Simulation summary

low-density a-InGaZnO4 model with ρ = 5.53 g·cm⁻³, O atom (of a hydroxyl; neighbours Ga at 1.95 Å (which has 4 O), Zn at 2.07 Å (5 O), Zn at 2.36 Å (5 O); H at 0.968 Å; 0.97 Å from the defect) at interstitial H (charge +1; as a hydroxyl; nearest metals Ga at 2.3 Å, Zn at 2.6 Å, Zn at 2.9 Å, Zn at 3.6 Å and Zn at 3.6 Å)
functional: r2SCAN meta-GGA
remark: such values missed their lab check; a learned potential made the glass; includes a lasting rearrangement of the glass
quadrupole coupling C_Q of ¹⁷O: -6.45 MHz
field-gradient asymmetry η: 0.40